DFT results

B2 ruthenium aluminide, (1 1 0) facet, 12.6 Å thick film
functional: DFT (PBEsol)
density of states within about 0.2 eV of the Fermi energy: 0.930 states/eV per atom

WC-type tantalum nitride, (11-20) facet, 7.4 Å thick film
functional: r2SCAN meta-GGA
density of states within about 0.2 eV of the Fermi energy: 0.487 states/eV per atom

HfNi2Sb (P6_3/mmc), (10-10) facet, 3.7 Å thick film
functional: RPBE
density of states within about 0.2 eV of the Fermi energy: 1.088 states/eV per atom

Ta4N5 (I4/m), (001) surface, 4.3 Å film
functional: DFT (PBE)
remark: doubtful
density of states within about 0.2 eV of the Fermi energy: 0.147 states/eV per atom

Ir2Pd3 (Immm), (0 0 1) facet, 6.8 Å thick film
functional: DFT (PBE)
density of states within about 0.2 eV of the Fermi energy: 1.609 states/eV per atom

ReTe2 (rhenium ditelluride) (Pa-3), (0 0 1) facet, 13.1 Å thick film
functional: DFT (PBEsol)
density of states within about 0.2 eV of the Fermi energy: 0.619 states/eV per atom

BiVC2 (P3m1), sheet, 1 monolayer
functional: PBE+D3(BJ)
density of states within about 0.2 eV of the Fermi energy: 0.517 states/eV per atom

Li2AuNiO4 (I-4m2), (1 0 0) facet, 8.6 Å thick film
functional: PW91
remark: doubtful
density of states within about 0.2 eV of the Fermi energy: 0.417 states/eV per atom